We ran r2SCAN+rVV10 on CdAlCl$_4$ (cadmium aluminum chloride) [No. 2] and found that its formation energy relative to the convex hull is 12 meV per atom, its atomisation energy per atom is 3.30 eV/atom and its density is 2.92 g cm⁻³.
When Na2PdO3 [C2/m] is calculated with r2SCAN, the formation energy relative to the convex hull is 0.0 meV per atom, the atomisation energy per atom is 3.71 eV/atom and the density is 5.04 g cm⁻³. In experiments on Na2PdO3 (hexagonal, α-NaFeO2 type, R-3m), the density is 4.92 g/cm³ (X-ray density, X-ray diffraction).
When Co2B2O5 [P-1] is calculated with r2SCAN+U, the formation energy relative to the convex hull is 24 meV per atom and the density is 4.16 g cm⁻³.
We ran r2SCAN on TbBS3 [Pna21] (remark: 4f levels left out) and found that its formation energy relative to the convex hull is 15 meV per atom and its density is 4.58 g cm⁻³.
When Ba$_3$WO$_5$Cl$_2$ [No. 63] is calculated with r2SCAN, the formation energy relative to the convex hull is 0.0 meV per atom, the atomisation energy per atom is 5.77 eV/atom, the density is 5.35 g cm⁻³ and the formation energy with SOC is -2.962 eV/atom.
When AuInGeS$_3$ [No. 63] is calculated with r2SCAN, the formation energy relative to the convex hull is 81 meV per atom, the atomisation energy per atom is 3.48 eV/atom, the density is 6.16 g cm⁻³ and the formation energy with SOC is -0.384 eV/atom.
We ran r2SCAN+rVV10 on CsAgBr$_2$ (cesium silver bromide) [No. 63] and found that its formation energy relative to the convex hull is 0.0 meV per atom, its atomisation energy per atom is 2.98 eV/atom and its density is 5.04 g cm⁻³.
We ran r2SCAN on cubic SrF$_2$ and found that its formation energy relative to the convex hull is 0.0 meV per atom, its atomisation energy per atom is 5.42 eV/atom and its density is 4.30 g cm⁻³. Experimentally, SrF2 (Fm-3m) has a cohesive energy of 5.28 eV per atom (heats of formation) and a density of 4.277 g/cm³ (fluorite, 298 K, X-ray).
We ran r2SCAN on K2CuF4 [Cmce] and found that its formation energy relative to the convex hull is 0.0 meV per atom, its atomisation energy per atom is 3.86 eV/atom and its density is 3.35 g cm⁻³. In experiments on K2CuF4 (tetragonal), the density is 3.31 g/cm³ (298 K, X-ray density).
When Ba3LaRhO6 [R-3c] is calculated with r2SCAN, the formation energy relative to the convex hull is 0.0 meV per atom, the atomisation energy per atom is 5.64 eV/atom and the density is 6.74 g cm⁻³.
When La$_2$MnGaO$_6$ (lanthanum manganese gallium oxide) [No. 14] is calculated with r2SCAN+U, the formation energy relative to the convex hull is 15 meV per atom and the density is 6.85 g cm⁻³.
We ran r2SCAN on KGaP4O12 [C2/m, monoclinic] and found that its formation energy relative to the convex hull is 0.0 meV per atom, its atomisation energy per atom is 5.19 eV/atom and its density is 2.71 g cm⁻³. Experimentally, KGaP4O12 (monoclinic) has a density of 2.55 g/cm³.